Simulation summary

3C-SiC [F-43m], Fe on Si's site, 3C polytype, charge +2, spin 1, about Td symmetry, nucleus: Si with 4 C at 1.87 to 1.92 Å, 3.11 Å from the atom with the most spin, mean of 12 alike
functional: DD-PBE0 on HSE06 geometries
remark: may be spin-contaminated; the isotropic part lacks core polarization
²⁹Si a_iso: -12.1 MHz
anisotropic ²⁹Si hyperfine constant b (A∥ = a + 2b): -1.37 MHz